Compound, System, Method, Remark, Aluminum-27 A-tensor principal value closest to zero [MHz], ²⁷Al principal hyperfine constant A_ii (middle in magnitude) [MHz], Largest-magnitude principal value of the ²⁷Al hyperfine tensor [MHz]
AlN, "Zr substituting for Al paired with an Al-site vacancy (ZrAl–VAl), charge 0, spin 1, about Cs symmetry, nucleus: Al with 4 N at 1.87 to 1.89 Å, 1.87 Å from the atom with the most spin, mean of 2 alike, the lower in isotropic coupling's size of 2 such", HSE06, the isotropic part lacks core polarization, -13.5, -15.3, -15.4